Computed values

Task: estimate the r2SCAN result for CaCuSn (space group Imm2, no. 44).
Answer: K0 61 GPa

Q: What does r²SCAN+rVV10 give for CdO3Zn2 (space group Cc, no. 9)?
A: The K0 is 137 GPa.

Task: estimate the r2SCAN result for AlC4Zr3 (space group Pm-3m, no. 221).
Answer: K0 213 GPa

Q: What does r2SCAN give for CsSrP (space group P4/nmm)?
A: The K0 is 21 GPa.

Q: What does r2SCAN give for LuAuO2 (space group R-3m)?
A: The K0 is 134 GPa.

Task: estimate the r2SCAN result for N3Y2Zr2 (space group R-3m, no. 166).
Answer: K0 144 GPa

Task: estimate the r²SCAN+rVV10 result for Bi2Se4Sn (space group R3m, no. 160).
Answer: K0 33 GPa

Task: estimate the r²SCAN+rVV10 result for cubic Na2S.
Answer: K0 32 GPa
Measurements on it find a bulk modulus of 49.4 GPa (antifluorite).

Q: What does r²SCAN+U give for CdO10P2V2 (space group Fdd2, no. 43)?
A: The K0 is 131 GPa.

Q: What does r2SCAN give for TiZnAl2 (space group P4/mmm)?
A: The K0 is 117 GPa.

Q: What does r2SCAN give for Ti3MoGa2 (space group Cmmm)?
A: The K0 is 149 GPa.

Task: estimate the r2SCAN result for TaRu2 (space group I4/mmm).
Answer: K0 260 GPa

Q: What does r2SCAN give for BaS8Zr4 (space group R-3m, no. 166)?
A: The K0 is 41 GPa.

Task: estimate the r²SCAN+U result for CrDy3O6 (space group R-3, no. 148).
Answer: K0 166 GPa

Task: estimate the r²SCAN+rVV10 result for GaS (space group R-3m).
Answer: K0 36 GPa
When GaS (P63/mmc) is measured, the bulk modulus is 37 GPa.

Q: What does r2SCAN give for SeSn3Zr5 (space group P6_3/mcm, no. 193)?
A: The K0 is 117 GPa.

Q: What does r2SCAN give for BaO8P2Ti (space group C2/c, no. 15)?
A: The K0 is 67 GPa.

Task: estimate the r²SCAN+rVV10 result for GaNaTe2 (space group I4/mcm, no. 140).
Answer: K0 27 GPa

Task: estimate the r2SCAN result for CuPt2Zr (space group Pmmn, no. 59).
Answer: K0 202 GPa

Q: What does r²SCAN+rVV10 give for PbSnSe2 (space group R-3m)?
A: The K0 is 55 GPa.

Q: What does r2SCAN give for CuLaOSb (space group P4/nmm, no. 129)?
A: The K0 is 70 GPa.

Task: estimate the r2SCAN result for Al5CoMn (space group P4/mmm, no. 123).
Answer: K0 109 GPa

Q: What does r2SCAN give for AuGaZn (space group F-43m, no. 216)?
A: The K0 is 98 GPa.

Task: estimate the r²SCAN+D4 result for pilsenite (Bi4Te3) (space group R-3m).
Answer: K0 34 GPa

Task: estimate the r²SCAN+rVV10 result for ordered BeSn0.5Si0.5P2 (space group I-4, no. 82).
Answer: K0 90 GPa

Task: estimate the r²SCAN+U result for Ba3Fe2O9Te (space group P6_3mc, no. 186).
Answer: K0 122 GPa

Q: What does r2SCAN give for IrLaSi3 (space group I4mm, no. 107)?
A: The K0 is 129 GPa.

Task: estimate the r²SCAN+rVV10 result for GeSbTe3 (space group R3m, no. 160).
Answer: K0 33 GPa

Task: estimate the r2SCAN result for CsPtTl4 (space group Pmma, no. 51).
Answer: K0 22 GPa

Task: estimate the r2SCAN result for AlMoZr (space group Cmcm, no. 63).
Answer: K0 152 GPa

Q: What does r2SCAN give for BiTeTi3 (space group P2_1/m, no. 11)?
A: The K0 is 61 GPa.

Q: What does r2SCAN give for LaS4Sc2 (space group Cmcm, no. 63)?
A: The K0 is 84 GPa.